[HSE06 hybrid DFT] Cd₂GeON₂ (Cc, no. 9): calculated smallest valence-to-conduction band separation at the same k-point = 1.60 eV, calculated SOC-corrected band gap = 1.44 eV
[HSE06 with spin–orbit coupling] In0.4375Al0.5625As/GaAs0.0625Sb0.9375 on InP(001): electron barrier from In₀.₄₃₇₅Al₀.₅₆₂₅As into GaAs₀.₀₆₂₅Sb₀.₉₃₇₅ = 0.275 eV, hole barrier from In₀.₄₃₇₅Al₀.₅₆₂₅As into GaAs₀.₀₆₂₅Sb₀.₉₃₇₅ = -1.11 eV, calculated energy gap of In₀.₄₃₇₅Al₀.₅₆₂₅As = 1.53 eV, calculated energy gap of GaAs₀.₀₆₂₅Sb₀.₉₃₇₅ = 0.688 eV
[r2SCAN+rVV10] nickel(001) on a vanadium carbide (001) substrate: ideal work of separation = 3.59 J m⁻², W_adh (upper limit 2 × metal surface energy) = 3.59 J m⁻², angle of contact = 76.6 °, vertical distance across the interface = 1.05 Å
[r2SCAN+rVV10] F-43m aluminum arsenide (110) on F-43m boron nitride (110): ideal work of separation = 0.328 J m⁻², smallest cross-interface atomic separation = 1.96 Å, interface dipole = -0.173 eV
[r2SCAN+rVV10 with HSE06 band edges] P-4m2 AlInP₂(112) [zincblende (110)] covered by Pnma lanthanum scandate (100): hole barrier from LaScO₃ into AlInP₂ = -2.53 eV, electron barrier from AlInP₂ into LaScO₃ = 1.12 eV
[r2SCAN meta-GGA] YPaC₃ (P4/mmm, no. 123): shear modulus μ = 79 GPa, Young's modulus = 201 GPa
[r2SCAN meta-GGA] YTa₂N₄ (Cmcm, no. 63): bulk modulus B = 268 GPa
[r2SCAN+rVV10] Pm-3m NbIr3(110) on I-42d CuAlS2(101) (remark: this method failed a lab check: work of separation): ideal work of separation = 2.27 J m⁻²
[r2SCAN+rVV10 with HSE06 band edges] Pnnm OsAs₂(001) covered by P6₃/mmc tungsten disulfide (0001): hole barrier from WS₂ into OsAs₂ = -0.161 eV, electron barrier from OsAs₂ into WS₂ = 0.0887 eV
[r2SCAN meta-GGA] PdSn₅O₁₂ (P2/m, no. 10), partner: Au(111): work of adhesion Wad on Au(111) (r2SCAN) = 0.45 J m⁻², wetting ratio with the gold (111) surface calculated using the r²SCAN meta-GGA = 0.26
[r2SCAN+rVV10 with HSE06 band edges] monolayer α-In₂Se₃ (tetrahedral indium down) in contact with gold(111) (remark: this method failed a lab check: a barrier's change between two contacts, against spectra): n-SBH = 0.510 eV, p-SBH = 1.03 eV
[a learned potential, on a structure that the potential relaxed and DFT didn't] NiZnAs (F-43m, no. 216): volume after relaxation with a machine-learning interatomic potential instead of DFT = 14.71 A^3/atom, energy of formation ΔEf from a machine-learned interatomic potential at the geometry optimized with that potential rather than DFT = -0.283 eV per atom, MLIP energy above competing phases (MLIP-relaxed structure, no DFT relaxation) = 11 meV per atom
[r2SCAN meta-GGA] NbPt/a-ZrO₂ (remark: a learned potential made the glass; this method failed a lab check: effective work function on HfO₂): effective gate work function φm,eff = 4.14 eV
[r2SCAN+rVV10 with HSE06 band edges] R-3m KErTe₂(10-14) covered by P-3m1 hafnium disulfide (0001) (remark: 4f levels left out): hole barrier from HfS₂ into KErTe₂ = -1.90 eV, electron barrier from KErTe₂ into HfS₂ = -1.70 eV
[r2SCAN with HSE06 band edges] lithium–germanium(100) interface: n-SBH = 0.103 eV, p-SBH = 0.549 eV
[r2SCAN+rVV10 with HSE06 band edges] Pnma Ca₃AsN(110) covered by Fm-3m calcium fluoride (111), lattice match 3: hole barrier from CaF₂ into Ca₃AsN = -7.49 eV, electron barrier from Ca₃AsN into CaF₂ = 0.373 eV
[r2SCAN meta-GGA] ideal beta-cristobalite SiO₂: magnetic moment = 0.00 Bohr magnetons per atom
[r2SCAN+rVV10 with HSE06 band edges] Pna21 MgSiN2(010) on Cmc21 Zn2PN3(100): hole barrier from MgSiN₂ into Zn₂PN₃ = -0.237 eV, electron barrier from Zn₂PN₃ into MgSiN₂ = 1.14 eV
[r2SCAN+rVV10] P-31c Ti₆O(0001) on F-43m gallium antimonide (111)A (remark: this method failed a lab check: work of separation): ideal work of separation = 2.76 J m⁻²
[r2SCAN+rVV10 with HSE06 band edges] I4/mcm tribarium silicate (001) covered by Pnma sodium pentasulfide (001): hole barrier from Na₂S₅ into Ba₃SiO₅ = -0.337 eV, electron barrier from Ba₃SiO₅ into Na₂S₅ = -2.50 eV
[r2SCAN+rVV10] P-3m1 titanium diselenide (0001) on P-3m1 magnesium iodide (0001): smallest cross-interface atomic separation = 3.67 Å, interface dipole = 0.194 eV
[r2SCAN+rVV10 with HSE06 band edges] P21/m MoTe2(001) on R-3 BaSnF6(11-20) (remark: this method failed a lab check: a barrier's change between two metals on one substrate): n-SBH = 1.45 eV, p-SBH = 6.30 eV
[r2SCAN+rVV10] F-43m cadmium sulfide (110) on I4mm BST50(100) [perovskite (110)]: ideal work of separation = 1.11 J m⁻², smallest cross-interface atomic separation = 2.38 Å, interface dipole = 0.609 eV
[r2SCAN+rVV10] R-3m magnesium cyanamide (11-20) on R3m germanium telluride (11-20): ideal work of separation = 0.553 J m⁻², smallest cross-interface atomic separation = 2.09 Å, interface dipole = -1.12 eV